Simulation summary

[DFT-r2SCAN] Ge2Si3 [C2/m]: cell length a = 20.29 Å, unit-cell edge length b = 3.914 Å, lattice constant c = 5.520 Å, density = 3.613 g/cm³, mean NN distance = 2.373 Å, conventional unit-cell parameter β = 105.8 deg
[DFT (LDA)] NbTaLi2O6 [#146], Ti at the Ta position, 1 of 4 replaced: theoretical maximum gap around the Fermi energy = 3.320 eV, theoretical HOMO-LUMO gap = 0.000 eV
[DFT-PBE] Cu4AgCo2 [#12], (100) surface, 10.5-Å-thick slab: D(E) averaged from about 0.2 eV below to about 0.2 eV above EF = 0.755 states/eV per atom, spin polarization near EF = -57.27 %, max. atomic spin moment ms = 1.784 μB
[DFT-PBEsol] ordered W0.5Mo0.5Si2 [#12]: closest atom–atom distance = 2.585 Å
[DFT-r2SCAN] cubic Laves phase Ni2Sc (remark: doubtful: the average over energy may be far from the value at the Fermi level itself, and can even change the other way): D(E) averaged from about 0.4 eV below to about 0.4 eV above EF = 0.721 states/eV per atom
[DFT-PBEsol] Ti2WNbO8 [#65], neutral O monovacancy (next to 2 Ti and 1 W), 24-atom supercell: mean radial displacement of the defect's first coordination shell (positive outward) = -0.166 Å, maximum change in position of a host atom = 0.516 Å
[DFT-PBEsol] beta-YPS, (110) surface, 5.4-Å-thick slab (remark: doubtful: it includes the strain energy of another functional's geometry): surface energy σ = 1.28 J m-2
[DFT-PBE] tetragonal zirconium trialuminide, (100) surface, 8.0-Å-thick slab: mean NN distance = 2.834 Å, height difference between the highest and lowest nuclei in the film = 6.324 Å, closest atom–atom distance = 2.793 Å
[PBE+D3(BJ)] ordered GaTe0.5Se0.5 [#186], ultrathin sheet, 1-layer (remark: doubtful): CBM depth below vacuum = 3.81 eV
[DFT (LDA)] cubic Y2O3 [Ia-3], Sc substituting for Y (site 2 of 2), 1 in 16 (remark: doubtful: it includes the strain energy of another functional's geometry): substitution energy E_sub = 0.29 eV
[GFN1-xTB (tight binding)] ordered Zr0.25Ti0.75N [#12]: atomic volume = 9.5 Å3/atom
[PW91] AgPdMg2 [#65], Au at the Ag position, (110)-oriented, in-plane biaxial strain of +1.2%, 1 of 8 sites doped (remark: doubtful: it includes the strain energy of another functional's geometry): substitution energy E_sub = -0.78 eV